Simulation summary

compound, symmetry, functional, result
CuHg2AlSe4, No. 82, r²SCAN+rVV10, bulk over shear modulus 3.13; longitudinal sound speed 3.64 km/s; transverse sound speed 1.72 km/s; mean sound speed 1.94 km/s; Debye temperature 198 K; minimum lattice thermal conductivity 0.46 W/(m K)
HfZr2O, No. 52, r²SCAN, field gradient Vzz (Hf) 4.87 ×10²¹ V/m²; field gradient's asymmetry (Hf) 0.81; quadrupole coupling size (Hf) 396 MHz; highest NQR line (Hf) 79.0 MHz; field gradient Vzz (Zr) 2.68 ×10²¹ V/m²; field gradient's asymmetry (Zr) 0.87
CuMoO4-III, No. 2, r²SCAN, mean electron effective mass 4.50 electron masses
Ba2Au7Ga2, No. 12, r²SCAN, volume 24.6 Å³ per atom
C22H32F12N8P2Pd, P-1, r²SCAN+rVV10, nearest neighbours (H–C) 1.08 Å; nearest neighbours (N–C) 1.35 Å; nearest neighbours (P–F) 1.61 Å; nearest neighbours (Pd–C) 2.02 Å
Ag2Au8Zn, No. 12, r²SCAN, colour CIELAB (L*) 91; colour CIELAB (a*) 1; colour CIELAB (b*) 33; colour CIELAB (C*) 33
AgBi2TeS3, R-3m, r²SCAN+rVV10, colour CIELAB (L*) 68; colour CIELAB (a*) -2; colour CIELAB (b*) -4; colour CIELAB (C*) 5
Mn5Rh6Ge, No. 71, r²SCAN, states at the Fermi level 0.43 per eV per atom
Sr3Ga4Sn2, No. 12, r²SCAN, interband ε2 (3 eV) 15; interband ε2 (5 eV) 5.8
Ac3PdO6, No. 2, r²SCAN, energy above hull 27 meV/atom; cohesive energy 6.04 eV/atom; density 8.72 g/cm³; formation energy with spin-orbit coupling -2.863 eV/atom
Mg3Ir3CuGa2, P-62m, r²SCAN, states at the Fermi level 0.26 per eV per atom
Cr2S3, R-3c, r²SCAN, mean spins with what they induce (Cr) 3 μB